Computed values

* monoclinic ZrO2(-111), hydroxylated (4.5 bridging OH per nm²), HfCl4 adsorbed on a full inhibitor layer of butanethiol (bound by BuSH + OH* → C4H9S* + H2O; 3.0 per nm²), A = 1.33 nm² per cell: rev-vdW-DF2//r²SCAN+rVV10 (remark: not checked against measurements) molecular adsorption energy (negative if bound) -2.16 eV
* Si0.5Ge0.5(100)(2×1) with one H per dimer atom, etch step (*Ge)2(*GeH)SiH + HCl(g) → (*Ge)2SiHCl + *GeH2 (HCl breaking the Si-Ge dimer bond), four-coordinate silicon site, initial bond distances 1.49 Å to hydrogen and 2.38, 2.39 and 2.44 Å to germanium, 1.22 nm² cell: RPBE//r²SCAN+rVV10 (remark: r2SCAN+rVV10 missed its lab check on barriers; one random arrangement of the alloy) activation barrier (from the adsorbed state) 1.48 eV, transition-state energy (relative to the separated reactants) 1.56 eV, reverse barrier 1.90 eV, overall barrier (largest rise from any state to a later one) 1.56 eV
* pair of neutral Sc and La atoms in vacuum, μ < 0 if La is δ−, lowest-energy electronic solution found: scalar-relativistic r²SCAN dipole moment (0.7 Å apart) -2.32 D, dipole moment (0.8 Å apart) 0.32 D, dipole moment (0.9 Å apart) 2.45 D, dipole moment (1 Å apart) 2.82 D, dipole moment (1.1 Å apart) 3.16 D, dipole moment (1.2 Å apart) 0.75 D
* low-density amorphous InGaZnO4 (5.24 g/cm³), O atom (neighbours Ga at 1.87 Å (which has 4 O), Ga at 1.88 Å (4 O), Zn at 1.99 Å (4 O); 3.12 Å from the defect) at interstitial H (charge -1; as H on metal; nearest metals Ga at 1.5 Å, Zn at 2.7 Å, Ga at 2.8 Å, Ga at 3.0 Å and In at 3.0 Å): LAK ΔSCF on r²SCAN geometries (remark: not checked against measurements; a learned potential made the glass; usually not the lowest form at this charge; without the cell's charged background, about 0.2 eV higher per unit of positive charge) core-level O 1s binding-energy shift (relative to its element's mean in the defect-free film) 0.22 eV
* bond scission in adsorbed MoO((CH3)3CN) yielding the adsorbates MoO and (CH3)3CN on the Mo(110) facet: harmonic transition-state theory on rev-vdW-DF2 (remark: this method missed its lab check on barriers; a ligand is bound by another atom than usual; no saddle, and the path may rise further) log10 of the forward rate constant in s⁻¹ (200 °C) 8.7, log10 of the forward rate constant in s⁻¹ (300 °C) 9.5, log10 of the forward rate constant in s⁻¹ (400 °C) 10.0
* gas-phase reaction TiCl3(NMe2) → TiHCl3 + MeN=CH2: ωB97M-V//PBE0-D3(BJ) (remark: not checked against measurements) reaction enthalpy at 298 K 225.7 kJ/mol, Gibbs energy of reaction at 298 K and 1 bar 177 kJ/mol, Gibbs energy of reaction at 500 K and 1 bar 143 kJ/mol, Gibbs energy of reaction at 700 K and 1 bar 109 kJ/mol
* zirconium silicate (I4_1/amd), Y replacing Zr (Y_Zr), lowest-energy configuration for each charge state: hybrid DFT (HSE06) (remark: the supercell may bias an open shell's anisotropy; not checked against measurements) slope of the formation energy with tensile biaxial strain in the (001) plane (charge 0) -139 meV/%, slope of the formation energy with tensile strain under uniaxial stress along [100] (charge 0, minimum over orientations) -72 meV/%, slope of the formation energy with tensile strain under uniaxial stress along [100] (charge 0, maximum over orientations) -61 meV/%
* clean C54-TiSi2(001) slab, Si atom (in SiH2; bonded to 2 H, and to 2 Si and Ti of the surface) of reacted SiH2I2 (split into SiH2 (on Si and Ti) and 2 × I (on Ti)), coverage 0.64 × 10¹⁴ cm⁻²: r²SCAN ΔSCF on r²SCAN+rVV10 geometries (remark: its lab check passed, but had no case like this; the thin slab distorts; the surface is metastable, as it has a lower form; other products may be lower) core-level Si 2p3/2 binding energy (from the Fermi level, calibrated to one measured line) 99.40 eV, core-level Si 2p3/2 binding-energy shift (relative to the substrate's own line) 0.43 eV, initial-state part of the Si 2p3/2 shift (relative to the substrate's own line) 0.22 eV, final-state (screening) part of the Si 2p3/2 shift (relative to the substrate's own line) 0.21 eV